At the HSE12s level, AlMnSn in P4$_{2}$/mmc (using the MnGaAl cell parameters) shows a calculated band gap of 0.00 eV.
According to HISS, O$_{4}$SiTi in I4$_{1}$/a (using the ZrSiO$_{4}$ cell parameters) has a calculated band gap of 4.55 eV.
According to GW (G0W0 from r2SCAN), AlInN$_{3}$Sc in P3m1 has a calculated band gap of 2.99 eV.
According to DFT (PBEsol), CaLi$_{2}$OSe in P4/mmm has a calculated band gap of 2.43 eV.
At the HSE06@PBE level, calcite-type CMgO$_{3}$ (-0.75% equibiaxial strain in (0001)) shows a calculated band gap of 7.16 eV.
According to HSE06 hybrid DFT, Bi$_{2}$GeIn$_{2}$ in C2/m has a calculated band gap of 0.00 eV.
At the HSE06 hybrid DFT level, AlLaMgY in F$\bar{4}$3m shows a calculated band gap of 0.00 eV.
According to r2SCAN meta-GGA, τ-AlMn in P4/mmm has a calculated band gap of 0.00 eV.